At the PBEsol+D3(BJ) level, intermetallic AgCuAl₃ (space group I4mm, No. 107) shows a calculated energy gap of 0.00 eV.
According to DFT-PBEsol, intermetallic IrCoCuAl (space group F4̄3m, No. 216) (remark: without LO-TO splitting) has a highest phonon wavenumber at q = 0 (without LO–TO splitting) of 332 1/cm.